Simulation summary

GGA-PBEsol predicts that polar orthorhombic (Pca21) HfO2 with Ti on 6.25% of the cation sites ((001) film at +2% biaxial strain, one quasi-random Hf30Ti2O64 cell, lowest unconstrained path found for polarization reversal in 32 formula units) (remark: not checked against measurements; the path passes a structure below both polar states; its saddle is one of uniform reversal) has a transition-state energy for polarization switching, relative to the initial polar state of 5.5 meV per formula unit.